Simulation summary

Compound & Symmetry & System & Method & Result \\
\hline
trigonal Li₅BaYCdBiSb₃ & P3m1, No. 156 & temperature: 300 & r2SCAN & lattice thermal conductivity along the c axis at 300 K (BTE, r2SCAN) 0.79 W/(m K) \\
CsMg3GeBi & P4/nmm & temperature: 300 & r2SCAN & lattice thermal conductivity along the c axis at 300 K (BTE, r2SCAN) 0.72 W/(m K) \\
trigonal Na₂YO₂F & P3̄m1, No. 164 & temperature: 300 & r2SCAN & lattice thermal conductivity along the c axis at 300 K (BTE, r2SCAN) 2.68 W/(m K) \\
BeInAsTe & R3m & temperature: 300 & r2SCAN+rVV10 & lattice thermal conductivity along the c axis at 300 K (BTE, r2SCAN) 8.51 W/(m K); relative increase in κph at T = 300 K with all elements monoisotopic (r²SCAN including dispersion forces) 6.1 % \\
monoclinic Te₈S & C2, No. 5 & temperature: 300 & r2SCAN+rVV10 & lattice thermal conductivity along the c axis at 300 K (BTE, r2SCAN) 1.50 W/(m K) \\
Ti2TaO2N3 & Cmcm & temperature: 300 & r2SCAN & lattice thermal conductivity along the c axis at 300 K (BTE, r2SCAN) 11.27 W/(m K) \\
orthorhombic HgAs₂ & Pna2₁, No. 33 & temperature: 300 & r2SCAN & lattice thermal conductivity along the c axis at 300 K (BTE, r2SCAN) 0.99 W/(m K) \\
trigonal AgCu₂Sc₃Se₆ & P31m, No. 157 & temperature: 300 & r2SCAN & lattice thermal conductivity along the c axis at 300 K (BTE, r2SCAN) 0.72 W/(m K) \\
tetragonal ZnBeS₂ & P4̄m2, No. 115 & temperature: 300 & r2SCAN & lattice thermal conductivity along the c axis at 300 K (BTE, r2SCAN) 20.80 W/(m K) \\
Rb3Ag2GaS4 & P21/c & temperature: 300 & r2SCAN+rVV10 & lattice thermal conductivity along the c axis at 300 K (BTE, r2SCAN) 0.36 W/(m K) \\
orthorhombic ScSbO₄ & Cmmm, No. 65 & temperature: 300 & r2SCAN & lattice thermal conductivity along the c axis at 300 K (BTE, r2SCAN) 52.30 W/(m K); ratio of lattice thermal conductivity to coefficient of linear thermal expansion at 300 K (r2SCAN) 8.41 MW/m \\
ZnGa2SnP4 & I-42m & temperature: 300, grain: 20 & r2SCAN & lattice thermal conductivity along the c axis at 300 K (BTE, r2SCAN) 48.78 W/(m K) \\